We ran r²SCAN on the (101) face of chalcopyrite AgGaS2 [I-42d, #122] (outermost layer Ag, subsurface S, from the bulk band edges) and found that its VBM depth below vacuum is 5.75 eV. We ran r2SCAN+rVV10 on the (001) face of ThSe2 [Pnma, #62] (outermost layer Se, subsurface Th, from the bulk band edges) and found that its VBM depth below vacuum is 4.82 eV. We ran r2SCAN+rVV10 on the (01-1) surface of C20H32CdN4O6S2 [P-1] (ending in H (out of C2O2NH2) over H, 2 H (out of NH2), C2H (out of C3H3), CH2 (out of C3H3), N (out of NH2), 3 H, H, H, C2O2NH (out of C2O2NH2) and C2OH2, from the bulk band edges) and found that its VBM depth below vacuum is 5.25 eV. When the (001) surface of Al2WO6 [P42/mnm] (ending in AlO2 over WO2, from the bulk band edges) is calculated with HSE06, the VBM depth below vacuum is 6.34 eV. We ran r²SCAN on the (001) face of La2ScCrS6 [P21/c, #14] (outermost layer half a layer of La2S2, subsurface 2 S, ScCr, 2 S and La2S2, from the bulk band edges) and found that its VBM depth below vacuum is 4.95 eV. When the (010) face of inverse perovskite Ba3GeO [Pnma, #62] (outermost layer half a layer of Ba, subsurface O, from the bulk band edges) is calculated with r2SCAN+rVV10, the VBM depth below vacuum is 1.89 eV. When the (001) face of LiNO3·3H2O [Cmcm, #63] (outermost layer half a layer of Li, subsurface O, from the bulk band edges) is calculated with r2SCAN+rVV10, the VBM depth below vacuum is 6.92 eV. We ran r²SCAN on the (11-1) face of Mg3ZnO4 [Cm, #8] (outermost layer Mg2O2, subsurface MgZnO2, from the bulk band edges) and found that its VBM depth below vacuum is 5.50 eV.